First-principles data

At the DD-PBE0 on HSE06 geometries level, a Tc atom occupying a Ti lattice site in rutile TiO2 in P4_2/mnm (charge +1, spin 1, about C2 symmetry, nucleus: Ti with 6 O at 1.93 to 1.99 Å, 3.58 Å from the atom with the most spin, mean of 2 alike) (remark: hardly checked against measurements for such a metal) shows a ⁴⁷Ti isotropic hyperfine coupling constant of -1.17 MHz and a ⁴⁷Ti anisotropic hyperfine coupling b (A∥ = a + 2b) of -0.24 MHz.
According to PBEsol on HSE06 geometries, an Al atom occupying a Ti lattice site adjacent to a F atom occupying an O lattice site in tetragonal SrTiO3 (charge +1, spin 1/2, on the O site with 4 Sr and 2 Ti at a mean 2.49 Å, about C1 symmetry, nucleus: Ti with 6 O at 1.85 to 2.18 Å, 2.18 Å from the atom with the most spin) (remark: some of the distortion may be the host's own) has a ⁴⁷Ti isotropic hyperfine coupling constant of 0.88 MHz, a ⁴⁷Ti anisotropic hyperfine coupling b (A∥ = a + 2b) of -0.18 MHz, a ⁴⁷Ti QCC of 17.4 MHz and a Voronoi atomic spin population ρ of -0.008 electrons.
At the PBEsol on HSE06 geometries level, a Lu atom occupying a Hf lattice site adjacent to a Ti atom occupying a Hf lattice site in m-HfO2 (charge +1, spin 1, about C1 symmetry, nucleus: Ti with 7 O at 1.82 to 2.22 Å, part of the defect, 2.08 Å from the atom with the most spin) (remark: transition-metal guests' couplings missed their lab check; much of the isotropic part may be the PAW potential's error; the orbital term is left out, and may be large) shows a ⁴⁷Ti isotropic hyperfine coupling constant of 1.27 MHz.
At the DFT-HSE06 level, a B atom occupying a Si lattice site adjacent to a Ti atom occupying a Si lattice site in β-Si3N4 (charge 0, spin 1/2, about Cs symmetry, nucleus: Ti with 4 N at 1.86 to 1.96 Å, part of the defect, 1.96 Å from the atom with the most spin) (remark: transition-metal guests' couplings missed their lab check) shows a ⁴⁷Ti isotropic hyperfine coupling constant of 6.09 MHz and a ⁴⁷Ti anisotropic hyperfine coupling b (A∥ = a + 2b) of -1.13 MHz.
According to PBEsol on HSE06 geometries, a Ti atom occupying a Mg lattice site adjacent to the O vacancy in MgO (charge +1, spin 1/2, about C2v symmetry, nucleus: Ti with 5 O at 2.01 to 2.13 Å, part of the defect and with the most spin) (remark: transition-metal guests' couplings missed their lab check; much of the isotropic part may be the PAW potential's error; the orbital term is left out, and may be large) has a ⁴⁷Ti isotropic hyperfine coupling constant of 24.8 MHz.